First-principles data

bare Mo(110), surface Mo atom (bonded to 10 Mo, and to C and O of the adsorbate; 0.1 Å above the adsorbate-free surface's top heavy atom; one of 3 alike) beside the adsorbed product of the step Co(C5H5)(CO)* → Co(C5H5)* + CO* (earlier: CoCp(CO)2 dissociates at its bond to CO), coverage 0.89 per nm² | r2SCAN on r2SCAN+rVV10 geometries (remark: the product may have lower forms) | ground-state Bader charge of Mo: 0.22 e | atoms-in-molecules (AIM) charge on Mo with the core vacancy present and its charge counted: -0.21 e | range (max − min) of Mo 3d5/2 shifts over like atoms in the initial-state approximation: 0.10 eV